At the rev-vdW-DF2 level, SiH2I adsorbed on the I-precovered (5.1 nm⁻²), Co/Si-terminated CoSi(100) surface (surface cell area 1.17 nm²) (remark: the search may have missed a lower arrangement of the layer) shows a shortest Si–Co bond length between adsorbate and surface of 2.25 Å, a shortest silicon-silicon bond from adsorbate to surface of 2.75 Å, a shortest H–Co bond length between adsorbate and surface of 1.55 Å, a longest Si-H bond length in the adsorbate of 1.77 Å and a Si–I bond length in the adsorbate of 2.52 Å.